DFT results

ZrTiSe4, sheet | HSE06 hybrid DFT | calculated energy gap 0.59 eV
CaMgYZn, (110) film, about 10 Å thick, with Ba for the outermost Ca | HSE06 hybrid DFT | calculated energy gap 0.00 eV
Mo2IrCo (space group P4/mmm), (110) surface, 3.8 Å film | r2SCAN meta-GGA | calculated energy gap 0.00 eV
InGaSe3 (space group No. 9) | HSE06 hybrid DFT | calculated energy gap 1.78 eV
(110)-oriented thortveitite-type Sc2Ge2O7 surface, 10.3 Å film | HSE06 hybrid DFT | calculated energy gap 5.92 eV
HfPdCu (space group I4mm), (110) surface, 9.5 Å film | HSE06 hybrid DFT | calculated energy gap 0.00 eV
(100)-oriented CaCo2SiP surface (space group No. 107), 7.6 Å film | DFT-LDA | calculated energy gap 0.00 eV
Rb4OBr2 (space group I4/mmm), (100) surface, 13.5 Å film | HSE06 hybrid DFT | calculated energy gap 1.60 eV
(100)-oriented Ca2Pt2In surface (space group No. 15), 4.8 Å film | BEEF-vdW | calculated energy gap 0.00 eV
(010)-oriented WRu6Al5 surface (space group No. 65), 19.0 Å film | WC | calculated energy gap 0.00 eV
HfZr2PdNiCuAl3 (space group Pm) | HISS+SOC | calculated energy gap 0.00 eV
RuPdAs (space group F-43m), (110) surface, 10.1 Å film | HSEsol+SOC | calculated energy gap 0.00 eV
ZrMnGe (space group I4/mmm), (100) surface, 11.3 Å film | r2SCAN meta-GGA | calculated energy gap 0.00 eV
La5SiTe4 (space group I4/m), (001) surface, 12.7 Å film | HSE06 hybrid DFT | calculated energy gap 0.00 eV
(100)-oriented TaMo surface (space group No. 12), 15.9 Å film | HSE06 hybrid DFT | calculated energy gap 0.00 eV
MgCdSSe (space group Pmn21) | HSE06 hybrid DFT | calculated energy gap 2.40 eV
In2SnSiO6 (space group No. 157) | BLYP | calculated energy gap 0.99 eV
Fr3As (space group P63/mmc), (0001) surface, 22.7 Å film | HSE06 hybrid DFT | calculated energy gap 0.00 eV
AcGaF6 (space group No. 166) | HISS | calculated energy gap 9.83 eV
(001)-oriented NaRuBi2O6 surface (space group No. 14), 16.0 Å film | HSE06 hybrid DFT (remark: not the ground state) | calculated energy gap 1.51 eV
HfPd2Ag (space group P4/mmm), (110) surface, 12.0 Å film | HSE06 hybrid DFT | calculated energy gap 0.00 eV
(11-20)-oriented MgAcReO6 surface (space group No. 149), 5.2 Å film | revTPSS | calculated energy gap 1.71 eV
Sc2Rh3Ga (space group No. 164) | HSE06 hybrid DFT | calculated energy gap 0.00 eV
(100)-oriented MgLaRhSi2 surface (space group No. 119), 6.2 Å film | HISS | calculated energy gap 0.00 eV
CoPd2Ge5Sb3 (space group P1) | HSE06 hybrid DFT | calculated energy gap 0.00 eV
(11-20)-oriented LaAuZnAs2 surface (space group No. 156), 6.5 Å film | HSE06 hybrid DFT | calculated energy gap 0.91 eV
Pd6AgGa2 (space group No. 69) | optB88-vdW | calculated energy gap 0.00 eV
(001)-oriented SnTe3 surface (space group No. 129), 12.9 Å film | HSE06 hybrid DFT | calculated energy gap 0.00 eV
PrPd2Si2 (space group I4/mmm) | r2SCAN meta-GGA (remark: not the ground state; doubtful: the cell isn't fully relaxed) | calculated energy gap 0.00 eV
Ba2YS3, (10-10) film, about 14 Å thick (on the ordered crystal's own axes), with Sr for the outermost Ba | r2SCAN meta-GGA | calculated energy gap 0.00 eV
(010)-oriented SrCaZnP2 surface (space group No. 36), 8.0 Å film | rev-vdW-DF2 | calculated energy gap 0.47 eV
HgGeSe (space group No. 31) | HSE06 hybrid DFT | calculated energy gap 0.00 eV